DFT results

tetragonal Mg5Zn4 (#139) by PET-MAD-S 1.6 (machine-learned potential) -> single-crystal elastic constant C44 23.51 GPa, νH 0.351, isotropic aggregate VP 4.340 km/s, isotropic aggregate VS 2.081 km/s, elastic-constant Debye temperature TD 265.5 K
monoclinic HfTiGe4 (#12), (110) slab, 8.9 Å thick by r2SCAN meta-GGA -> DOS within ~0.2 eV of EF 0.510 states/eV per atom
zinc blende cadmium(II) selenide (#216), Ti_Cd center, 1 out of 16 by GGA-PBEsol -> net spin magnetisation per cell 1.925 μB, highest spin magnetic moment among all atomic sites 1.292 μB
tetragonal ferric fluoride (FeF3) (#141), Pb_Fe center, 1 out of 8 by mBEEF -> net spin magnetisation per cell 4 μB, highest spin magnetic moment among all atomic sites 4.270 μB